Computed values

We ran r2SCAN on HSE06 geometries on a Fe–Ge defect pair (Fe_Ga–Ge_Ga) in GaN (charge +1, spin 5/2, about Cs symmetry, nucleus: Fe with 4 N at 1.95 to 2.01 Å, part of the defect and with the most spin) (remark: transition-metal guests' couplings missed their lab check; the orbital term is left out, and may be large) and found that its isotropic ⁵⁷Fe hyperfine coupling a is -10.8 MHz and its axial ⁵⁷Fe hyperfine coupling b (A∥ = a + 2b) is 0.08 MHz.